tetragonal NbGa3 (I4/mmm, No. 139); PBEsol; lattice constant a 3.781 Å; lattice constant c 8.689 Å; density 8.075 g cm⁻³; mean nearest-neighbour (NN) spacing 2.674 Å; vs experiment: a = 3.79 Å (TiAl3 type (DO22))
monoclinic ordered Ge0.25Si0.75O2 (C2, No. 5), +2.4% uniaxial strain along [010]; PBEsol; lattice constant a 7.108 Å; b lattice parameter 7.281 Å; lattice constant c 7.024 Å; density 2.603 g cm⁻³; mean nearest-neighbour (NN) spacing 1.633 Å; min. O–1NN distance 1.619 Å
rhombohedral Ti2CN (R-3m, No. 166), +1% biaxial strain in the (0001) plane; r2SCAN; lattice constant a 3.057 Å; lattice constant c 14.80 Å; density 5.064 g cm⁻³; mean nearest-neighbour (NN) spacing 2.150 Å; min. Ti–1NN distance 2.147 Å; longest center-to-vertex distance in the Ti coordination polyhedron 2.160 Å
orthorhombic Eu2ReB2 (Pnma, No. 62); PBE+U; lattice constant a 7.055 Å; b lattice parameter 5.552 Å; lattice constant c 11.06 Å
trigonal GeSi4C4Sn (P3m1, No. 156); PBE; lattice constant a 3.305 Å; lattice constant c 14.20 Å; density 4.348 g cm⁻³; mean nearest-neighbour (NN) spacing 1.965 Å
cubic Lu2AgTl (Fm-3m, No. 225), at 1.5 GPa; PBEsol; lattice constant a 7.130 Å; density 12.13 g cm⁻³; mean nearest-neighbour (NN) spacing 3.088 Å; min. Tl–1NN distance 3.088 Å; longest center-to-vertex distance in the Tl coordination polyhedron 3.088 Å; volume change -1.819 %
trigonal ordered Mg0.25Zn0.75S (P3m1, No. 156); PBEsol; lattice constant a 3.831 Å; lattice constant c 12.59 Å; density 3.617 g cm⁻³; mean nearest-neighbour (NN) spacing 2.332 Å; min. Mg–1NN distance 2.392 Å; longest center-to-vertex distance in the Mg coordination polyhedron 2.454 Å
tetragonal KTlTeCl6 (P42/mmc, No. 131), at 3 GPa; LDA; lattice constant a 6.707 Å; lattice constant c 9.483 Å; density 4.545 g cm⁻³; mean nearest-neighbour (NN) spacing 2.682 Å
Hf10NiBi5 (I422); PBE; lattice constant a 11.24 Å; lattice constant c 5.623 Å
IrNi7Si8 (Cm); PBEsol; lattice constant a 10.36 Å; b lattice parameter 6.667 Å; lattice constant c 5.655 Å; density 7.036 g cm⁻³; mean nearest-neighbour (NN) spacing 2.286 Å; lattice parameter β (conventional cell) 90.10 degrees
SnFe3Mn4O12 (Im-3); PBE+U; lattice constant a 7.534 Å
monoclinic Mn2PBr (Cm, No. 8); PBE; lattice constant a 6.794 Å; b lattice parameter 3.626 Å; lattice constant c 6.487 Å; density 4.603 g cm⁻³; mean nearest-neighbour (NN) spacing 2.397 Å; lattice parameter β (conventional cell) 94.66 degrees